Formula  Space group  System  Method  Remark  Result
Ba6Pt5O15  No. 155  -  vdW-DF2  -  V/N 17.1 A^3/atom
Co6CuAg  Pmm2  at 2.5 GPa  DFT (r2SCAN)  -  calculated electronic band gap 0.00 eV
BaLiBiTe3  No. 11  -  hybrid DFT (HSE06)  -  calculated minimum direct band gap 1.783 eV
Ti4Pt2Si3Ge  Amm2  -  DFT (r2SCAN)  -  E_form -0.88 eV per atom
K4Au2PBi  No. 38  -  hybrid DFT (HSE06)  -  V/N 32.8 A^3/atom
C8H6I4  P-1  -  DFT (LDA)  doubtful  electron effective mass m* 5.13 mₑ
Co2PtAl4  No. 166  -  DFT (r2SCAN)  -  single-crystal elastic constant C33 287.0 GPa; single-crystal elastic constant C44 96.01 GPa; polycrystalline Poisson's ratio ν (Hill average) 0.246; polycrystalline longitudinal sound velocity 6.364 km/s; transverse elastic wave velocity in the polycrystal 3.694 km/s; Debye temperature (elastic) 513.5 K
MnAu3In  P21/m  -  SevenNet-0 (machine-learned potential)  -  arithmetic mean of the Voigt and Reuss shear moduli 9.54 GPa; Hill Young's modulus E_H 27.76 GPa; polycrystalline Poisson's ratio ν (Hill average) 0.455; polycrystalline longitudinal sound velocity 2.900 km/s; transverse elastic wave velocity in the polycrystal 0.832 km/s; Debye temperature (elastic) 107.1 K
MnFeCo3PtNi2  No. 10  (001) plane strained biaxially by +2.4%  hybrid DFT (HSE06)  -  total magnetic moment per atom 1.85 μB per atom
POCl3  No. 31  under 3 GPa  GW (G₀W₀@HSE06)  -  calculated electronic band gap 8.45 eV
CsSnTe2  No. 140  -  SevenNet-l3i5 (machine-learned potential)  -  E_form -0.58 eV per atom
TiO2(B)  C2/m  +1% uniaxial strain along [100]  DFT (r2SCAN)  -  d_max from O to its first coordination shell 2.124 Å; mean transverse normal strain -0.310 %